At the rVV10 level, a sheet of In3Ga3STe5 in Cm (2 layers) shows a harmonic average of the effective mass of holes over crystal directions of 2.659 mₑ.
At the HSE06 level, Cs2Mg2Zn6AsP5 in Fmm2 shows an average electron effective mass of 0.25 mₑ.
At the HSE06 level, trigonal Mo3S7TeTi in No. 156 shows an electronic density of states near the Fermi level (within about 0.4 eV) of 0.128 states/eV per atom, a spin polarization near the Fermi level of 47.28 % and a maximum spin magnetic moment on a single atom of 0.525 μ_B.
According to r2SCAN+rVV10, rhombohedral Co3Cu in No. 166 (remark: doubtful: it includes the strain energy of another functional's geometry) has an E_form of 0.05 eV per atom.
According to r2SCAN, monoclinic FSeZn (100) in No. 5 (13.6 Å slab) has an ionisation energy of 6.01 eV.
According to LDA, orthorhombic Cl2CuLi4N (100) in No. 71 (9.0 Å slab) has an E_surf of 1.18 J/m^2.
At the PBEsol level, tetragonal O2Zr in No. 137 shows an elastic stiffness constant C11 of 372.5 GPa, an elastic stiffness constant C12 of 223.2 GPa, an elastic stiffness constant C13 of 65.46 GPa, an elastic stiffness constant C33 of 312.1 GPa and an elastic stiffness constant C44 of 34.28 GPa.
According to HSE06, rhombohedral BiCs4Na4Sb3Tl4 in No. 160 has a V/N of 40.8 Å3/atom.
According to LDA, hexagonal C2InNb4Ni in No. 187 has an electronic density of states near the Fermi level (within about 0.4 eV) of 0.514 states/eV per atom.
At the PET-OMat-S (machine-learned potential) level, substitutional zirconium on the vanadium site (Zr_V) in tetragonal Ga4MgV2 in No. 139 (1 of 8 replaced) shows a substitutional energy of -0.27 eV.
According to PBEsol, tetragonal Co2CuPt3 (110) in No. 123 (7.6 Å slab) has a WF of 5.21 eV.
According to HSE06, a neutral iron vacancy defect (VFe) (next to 3 Fe and 7 Ga) in monoclinic Fe5Ga7Sc in No. 8 (supercell size: 26 atoms) has an electronic density of states near the Fermi level (within about 0.4 eV) of 0.282 states/eV per atom, a spin polarization near the Fermi level of -18.86 %, a net spin magnetization integrated over the cell of 23.01 μ_B and a maximum spin magnetic moment on a single atom of 3.016 μ_B.